Calculated properties

| crystal | symmetry | case | functional | remark | result |
|---|---|---|---|---|---|
| short-circuited RuAl(110)/Hf0.5Zr0.5O2(001)/RuAl(110) capacitor with a ferroelectric Pca2_1 film | - | 4 cation planes thick, ordered alloy, CsCl-type RuAl strained to fit the film, abrupt single-domain model, polarization counted from cubic fluorite, at the interface that the polarization points toward | r2SCAN+rVV10 | not checked against measurements; the film reconstructed here | areal number density of film Zr to electrode Al contacts 6.3 per nm²; shortest contact distance between film Zr and electrode Al atoms 2.79 Å; mean contact distance between the film's zirconium and the electrode's aluminum atoms 3.04 Å; areal number density of film Hf to electrode Al contacts 6.3 per nm²; shortest contact distance between film Hf and electrode Al atoms 2.81 Å; mean contact distance between the film's hafnium and the electrode's aluminum atoms 3.18 Å |
| clean Cu(111) | - | O atom (in OH; bonded to H, and to 2 Cu of the surface) of reacted H2O2 (split into 2 × OH (on Cu)), adsorbate coverage of 1.14 per nm² | r2SCAN+rVV10 | other products may be lower | d_O-H 0.96 Å; length of the shortest bond from oxygen to surface copper 1.97 Å; maximum O–Cu bond distance to the substrate 1.98 Å; Δz above the uppermost heavy atom of the adsorbate-free surface 1.5 Å |
| a-SiO2 with an OH site density of 4.1 sites/nm² | - | reaction [C4H9O3P]H* + RuO4 → [C4H9O3P]ORuO2(OH)* at a full inhibitor layer of butylphosphonic acid (bound by BuPO3H2 + OH* → PC4H10O3* + H2O; 3.4 per nm²), less one molecule per cell,, 1.45 nm² surface unit cell | rev-vdW-DF2//r2SCAN+rVV10 | not checked against measurements; one patch of a glass that a learned potential made; the slab has a lower form | E_TS − E(separated reactants) 0.63 eV; energy barrier with respect to the adsorbed state 1.09 eV; reaction energy from the separated reactants to the adsorbed products -0.97 eV |
| Ru2Al3 | I4/mmm | Os2Al3-type structure, in tension along [001], other stresses relaxed | DFT (r2SCAN) | - | ε_trans along [100] at ε_axial = +15% -3.2 %; ε_trans along [100] at ε_axial = +16.2% -3.2 %; ε_trans along [100] at ε_axial = +17.5% -3.4 %; ε_trans along [100] at ε_axial = +20% -3.4 % |
| the aqueous cleavage of the Si-Si bond of SiF2-Si on an edge of a ten-atom cage cut from silicon and capped with H, as on a (100) face (a cluster model of silicon) by OH⁻ | - | 3 further explicit waters, etchant at 1 mol/L, associative path | LC-ωPBE-D3(BJ)/SMD//B3LYP-D4 | this method missed its lab check; no saddle was found, so a constrained structure stands in for it | Gibbs energy of activation for TS1 measured from the separated reactants (Si-O formation and H transfer, 25 °C) 44.1 kJ/mol; Gibbs energy change from the separated reactants to transition state 2 (Si–Si bond scission) at 25 °C -10.3 kJ/mol |
| organosilicate glass (SiCOH) with CH2 as a quarter of its bridges (modelled as Si32C16O48H32) | - | reaction Si-O + HBr → Si-Br + H-O of one molecule with one Si-O bond, at one 1.6 Å bond picked as typical, with the attacked Si bonded to 4 O, and the leaving O to 2 Si at an angle of 158° to the bond | r2SCAN on r2SCAN+rVV10 geometries | barely checked against measurements; the glass is a bond-switching model; probably about 0.2 eV too low, to judge by coupled cluster on molecules; the attacked bond doesn't fully break | reaction barrier measured from the free molecule and the empty glass 1.95 eV; energy barrier relative to the most stable pre-reaction complex at the bond 2.06 eV |
| amorphous InGaZnO4 | - | O atom (bonded to 3 In and 1 Zn at 2.07 to 2.17 Å), defect-free, quenched sample 7 | r2SCAN with semicore states | such values missed their lab check; a learned potential made the glass | C_Q(¹⁷O) -1.93 MHz |
| BuOH adsorbed on Mo(110), with half a layer of O in threefold hollows (2×1) | - | associative (non-dissociative) adsorption at 0.89 nm⁻² | rev-vdW-DF2 | not checked against measurements | energy of adsorption, negative when adsorption is favorable -1.07 eV |